{"compound": "gaseous SiF(OSiH3)", "system": "name: fluoro(siloxo)silicon", "method": "ωB97M-V//ωB97X-D3(BJ)", "proportion of Si 3p character in the extra electron's orbital in the optimised anion structure [%]": 86, "proportion of O 2p character in the extra electron's orbital in the optimised anion structure [%]": 5, "proportion of F 2p character in the extra electron's orbital in the optimised anion structure [%]": 4, "excess-electron orbital weight outside the occupied free-atom shells (relaxed anion) [%]": 5, "r_rms of the extra electron's orbital in the relaxed anion [Å]": 2.2}
{"compound": "gaseous SiMe2(NEt2)", "system": "name: (diethylamido)dimethylsilicon", "method": "ωB97M-V//ωB97X-D3(BJ)", "proportion of Si 3p character in the extra electron's orbital in the optimised anion structure [%]": 60, "proportion of Si 3s character in the extra electron's orbital in the optimised anion structure [%]": 20, "proportion of H 1s character in the extra electron's orbital in the optimised anion structure [%]": 7, "proportion of C 2p character in the extra electron's orbital in the optimised anion structure [%]": 7, "r_rms of the extra electron's orbital in the relaxed anion [Å]": 1.9}
{"compound": "gaseous Si(NMe2)", "system": "name: (dimethylamido)silicon", "method": "ωB97M-V//ωB97X-D3(BJ)", "remark": "a ground state's spin is unsure", "proportion of Si 3p character in the extra electron's orbital in the optimised anion structure [%]": 82, "proportion of N 2p character in the extra electron's orbital in the optimised anion structure [%]": 10, "excess-electron orbital weight outside the occupied free-atom shells (relaxed anion) [%]": 6, "r_rms of the extra electron's orbital in the relaxed anion [Å]": 2.4}
{"compound": "gaseous Si(SiCl3)Cl", "system": "name: chloro(trichlorosilyl)silicon", "method": "ωB97M-V//ωB97X-D3(BJ)", "proportion of Si 3p character in the extra electron's orbital in the optimised anion structure [%]": 82, "proportion of Cl 3p character in the extra electron's orbital in the optimised anion structure [%]": 12, "excess-electron orbital weight outside the occupied free-atom shells (relaxed anion) [%]": 5, "r_rms of the extra electron's orbital in the relaxed anion [Å]": 1.9}
{"compound": "gaseous SiF3(OiPr)", "system": "name: trifluoro(isopropoxy)silane", "method": "ωB97M-V//ωB97X-D3(BJ)", "remark": "the ion is at best metastable", "proportion of Si 3p character in the extra electron's orbital in the optimised anion structure [%]": 32, "proportion of Si 3s character in the extra electron's orbital in the optimised anion structure [%]": 32, "proportion of F 2p character in the extra electron's orbital in the optimised anion structure [%]": 19, "excess-electron orbital weight outside the occupied free-atom shells (relaxed anion) [%]": 10, "r_rms of the extra electron's orbital in the relaxed anion [Å]": 1.8}
{"compound": "gaseous SiMe2(OSiMe3)", "system": "name: dimethyl(trimethylsiloxo)silicon", "method": "ωB97M-V//ωB97X-D3(BJ)", "proportion of Si 3p character in the extra electron's orbital in the optimised anion structure [%]": 52, "proportion of Si 3s character in the extra electron's orbital in the optimised anion structure [%]": 20, "proportion of H 1s character in the extra electron's orbital in the optimised anion structure [%]": 7, "proportion of O 2p character in the extra electron's orbital in the optimised anion structure [%]": 7, "proportion of C 2p character in the extra electron's orbital in the optimised anion structure [%]": 7, "excess-electron orbital weight outside the occupied free-atom shells (relaxed anion) [%]": 5}
{"compound": "gaseous SiMeBr", "system": "name: bromo(methyl)silicon", "method": "ωB97M-V//ωB97X-D3(BJ)", "proportion of Si 3p character in the extra electron's orbital in the optimised anion structure [%]": 88, "proportion of Br 4p character in the extra electron's orbital in the optimised anion structure [%]": 6, "r_rms of the extra electron's orbital in the relaxed anion [Å]": 2.0}
{"compound": "gaseous SiMe(NH2)2", "system": "name: diamido(methyl)silicon", "method": "ωB97M-V//ωB97X-D3(BJ)", "proportion of Si 3p character in the extra electron's orbital in the optimised anion structure [%]": 54, "proportion of Si 3s character in the extra electron's orbital in the optimised anion structure [%]": 23, "proportion of H 1s character in the extra electron's orbital in the optimised anion structure [%]": 10, "excess-electron orbital weight outside the occupied free-atom shells (relaxed anion) [%]": 4, "r_rms of the extra electron's orbital in the relaxed anion [Å]": 1.9}